First-principles data

When TiCr [P2_1/m] is calculated with r²SCAN, the N_3d(EF) of Ti in states/(eV·Ti atom) is 0.63 and the N_3d(EF) of Cr in states/(eV·Cr atom) is 0.48.
We ran r²SCAN on Nb3CuN [Cmcm] and found that its N_4d(EF) of Nb in states/(eV·Nb atom) is 0.90, its N_3d(EF) of Cu in states/(eV·Cu atom) is 0.23 and its N_2p(EF) of N in states/(eV·N atom) is 0.046.